DFT results

With SCAN, we obtain for neutral interstitial Po in trigonal SrPtPoO6 (P312, #149) (27-atom simulation cell, with respect to the elemental phases) (remark: doubtful: it includes the strain energy of another functional's geometry) a defect formation enthalpy ΔHf of 2.32 eV. Calculations on a neutral La vacancy in hexagonal LaNi2Al3 (P6/mmm, #191) (36-atom simulation cell, with respect to the elemental phases) with LDA (remark: doubtful: it includes the strain energy of another functional's geometry) yield a defect formation enthalpy ΔHf of 4.86 eV. Calculations on a neutral Al-on-Pt antisite defect in orthorhombic BaPtAl2 (Cmcm, #63) (32-atom simulation cell, with respect to the elemental phases) with MACE-MPA-0 (machine-learned potential) yield a defect formation enthalpy ΔHf of 2.40 eV. Calculations on a neutral C vacancy (next to 3 Hf and 3 Mo) in rhombohedral Ti2Hf2MoC5 (R-3m, #166) (40-atom simulation cell, with respect to the elemental phases) with HSE (remark: doubtful: it includes the strain energy of another functional's geometry) yield a defect formation enthalpy ΔHf of 0.00 eV. Calculations on a neutral Ag vacancy in AgF2H (R-3m) (32-atom cell, from the pure elements) with r²SCAN yield a defect formation enthalpy ΔHf of 0.89 eV. Calculations on a neutral Ag vacancy in cubic BaSrPdAg (F-43m, #216) (32-atom simulation cell, with respect to the elemental phases) with SOGGA yield a defect formation enthalpy ΔHf of 0.24 eV. Calculations on a neutral S-on-Se antisite defect in tetragonal Pb2Sn2S3Se (P4mm, #99) (32-atom simulation cell, with respect to the elemental phases) with HSE (remark: doubtful: it includes the strain energy of another functional's geometry) yield a defect formation enthalpy ΔHf of -0.07 eV. With MACE-MPA-0 (machine-learned potential), we obtain for a neutral N vacancy (next to 3 Al and 1 Sc) in Sc2GaAl5N8 (Cm) (32-atom cell, from the pure elements) a defect formation enthalpy ΔHf of 4.79 eV. Calculations on a neutral Ni vacancy in NiAu4Cu2 (I4/mmm) (28-atom cell, from the pure elements) with OFR2 (remark: doubtful: it includes the strain energy of another functional's geometry) yield a defect formation enthalpy ΔHf of 0.56 eV. Calculations on a neutral Sn-on-Se antisite defect (site 4 of 4) in orthorhombic Pb5Sn2Se7 (Immm, #71) (28-atom simulation cell, with respect to the elemental phases) with r²SCAN yield a defect formation enthalpy ΔHf of 2.90 eV. With PBEsol+D3(BJ), we obtain for neutral interstitial Cd in monoclinic Cd2HgTe3 (C2, #5) (24-atom simulation cell, with respect to the elemental phases) (remark: doubtful: it includes the strain energy of another functional's geometry) a defect formation enthalpy ΔHf of 0.41 eV. Calculations on neutral interstitial Si in cubic U4Re7Si6 (Im-3m, #229) (34-atom simulation cell, with respect to the elemental phases) with PBEsol+SOC (remark: doubtful: it includes the strain energy of another functional's geometry) yield a defect formation enthalpy ΔHf of 3.33 eV.